tetragonal CaAg2Zn2 [I4/mmm, No. 139], In replacing Ag (In(Ag)), 1 of 10 replaced by PET-OMAD-S (machine-learned potential) => substitution energy E_sub -0.18 eV
TaIr5Al4 [P4/mmm], Ti substituting for Ta, 1 in 4 by MS-B86bl (remark: doubtful: it includes the strain energy of another functional's geometry) => substitution energy E_sub -0.31 eV
D022 TaAl3 [I4/mmm], Pd substituting for Ta, 1 in 9 by PET-OMAD-S (machine-learned potential) => substitution energy E_sub -0.07 eV
alpha-YC2, Hf replacing Y (Hf(Y)), 1 of 8 replaced by r²SCAN => substitution energy E_sub 1.20 eV
rhombohedral ordered In0.125Al0.875As [R3m, No. 160], Ga replacing Al (Ga(Al)) (site 2 of 7), 1 of 21 replaced by PET-MAD-S 1.6 (machine-learned potential) => substitution energy E_sub 0.36 eV
monoclinic TaNbAsP [Cc, No. 9], Pb replacing As (Pb(As)) (site 1 of 2), 1 of 8 replaced by N12 => substitution energy E_sub 3.78 eV
monoclinic HfRuGe [Cc, No. 9], Sn replacing Ge (Sn(Ge)) (next to 3 Hf and 6 Ru), 1 of 12 replaced by BEEF-vdW (remark: doubtful: it includes the strain energy of another functional's geometry) => substitution energy E_sub 1.13 eV
monoclinic HfTiSe3Te [P2_1/m, No. 11], Ta replacing Ti (Ta(Ti)), 1 of 4 replaced by HSE06+D3(BJ) (remark: doubtful: it includes the strain energy of another functional's geometry) => substitution energy E_sub 1.36 eV
sodalite-type Ca4Al6O13, Ag replacing Ca (Ag(Ca)), 1 of 8 replaced by HSE (remark: doubtful: it includes the strain energy of another functional's geometry) => substitution energy E_sub 7.72 eV
tetragonal MgWPt2 [P4/mmm, No. 123], Cd replacing Mg (Cd(Mg)), 1 of 8 replaced by optB86b-vdW (remark: doubtful: it includes the strain energy of another functional's geometry) => substitution energy E_sub 0.77 eV
monoclinic LaPd2F8 [C2/m, No. 12], Ni replacing Pd (Ni(Pd)), 1 of 6 replaced by r2SCAN+rVV10 (remark: doubtful: the cells may be in different spin or electronic states, so their differences needn't come from the stated change) => substitution energy E_sub -1.94 eV
rhombohedral ZnSb2Te [R3m, No. 160], Se replacing Te (Se(Te)), 1 of 7 replaced by MACE-MPA-0+D3(BJ) (machine-learned potential) => substitution energy E_sub -0.49 eV
cubic Ba2GaSn6 [Fm-3m, No. 225], Al replacing Ga (Al(Ga)), 1 of 4 replaced by r2SCAN+SOC => substitution energy E_sub 0.24 eV
tetragonal LaScPd6 [P4/mmm, No. 123], Au replacing Pd (Au(Pd)) (next to 8 Pd and 4 Sc), 1 of 24 replaced by r²SCAN (remark: doubtful) => substitution energy E_sub -0.20 eV
Cu2ZnGeTe4 [I-4], boron-for-zinc substitution, substituted fraction x = 1/5 by GGA-PBEsol => substitution energy E_sub 2.20 eV
Au3In3Sb [R-3], Pb substituting for In, 1 in 12 by HSE (remark: doubtful: it includes the strain energy of another functional's geometry) => substitution energy E_sub 0.21 eV
tetragonal SrFe2P4 [I4/mmm, No. 139], S replacing P (S(P)), 1 of 16 replaced by SG4 (remark: doubtful: it includes the strain energy of another functional's geometry) => substitution energy E_sub 0.27 eV
γ-VH2 [Fm-3m], W substituting for V, 1 in 16 by AM05 (remark: doubtful: it includes the strain energy of another functional's geometry) => substitution energy E_sub 1.43 eV
tetragonal Sr8Pd5Au [I-4, No. 82], Ba replacing Sr (Ba(Sr)) (next to 1 Au and 2 Pd), 1 of 16 replaced by HSE => substitution energy E_sub 0.02 eV
YVO4 [I41/amd], As substituting for V, 1 in 8 by r2SCAN+rVV10 => substitution energy E_sub 3.96 eV
Ca4Rh3H12 [Im-3m], F substituting for H (1-fold site), 1 in 24 by rMS-RPBEl (remark: doubtful: it includes the strain energy of another functional's geometry) => substitution energy E_sub -3.21 eV
SrCa2Zn9 [C2/m], Mg substituting for Zn (site 3 of 3), 1 in 27 by BLYP (remark: doubtful: it includes the strain energy of another functional's geometry) => substitution energy E_sub 0.26 eV
cubic NbRu2Al [Fm-3m, No. 225], Pt replacing Al (Pt(Al)), 1 of 8 replaced by MACE-MPA-0 (machine-learned potential) => substitution energy E_sub 2.27 eV
hexagonal BaPd6Sb4 [P-6m2, No. 187], Sn replacing Sb (Sn(Sb)) (9-fold site), 1 of 12 replaced by GGA-PBEsol => substitution energy E_sub -0.22 eV
tetragonal La2AuIn8 [P4/mmm, No. 123], Sr replacing La (Sr(La)), 1 of 8 replaced by GGA-PBEsol => substitution energy E_sub 0.73 eV
ThSiSe [I4/mmm], Sb substituting for Si, 1 in 10 by PET-OMat-S (machine-learned potential) => substitution energy E_sub -0.39 eV
Ga2AlN3 [Cc], P substituting for N (site 2 of 3), 1 in 24 by HSE => substitution energy E_sub 2.78 eV
trigonal V3Mo5N8 [P-3m1, No. 164], B replacing N (B(N)) (next to 3 Mo and 3 V), 1 of 16 replaced by r2SCAN+D3(BJ)-ATM => substitution energy E_sub 1.67 eV
tetragonal Ga2SiTe [I-42d, No. 122], Ge replacing Si (Ge(Si)), 1 of 8 replaced by LDA (remark: doubtful: it includes the strain energy of another functional's geometry) => substitution energy E_sub -0.21 eV
Zr4S5SeTe2 [Pm], As substituting for S (site 5 of 5), 1 in 15 by r2SCAN-L (remark: doubtful: it includes the strain energy of another functional's geometry) => substitution energy E_sub 2.16 eV
La3Ru2Sn7 [P2/m], Ga substituting for Sn (site 2 of 4), 1 in 14 by GGA-PBEsol => substitution energy E_sub 0.25 eV
rutile GeO2 [P4_2/mnm, No. 136], Zn replacing Ge (Zn(Ge)), 1 of 16 replaced by GGA-PBEsol => substitution energy E_sub 4.52 eV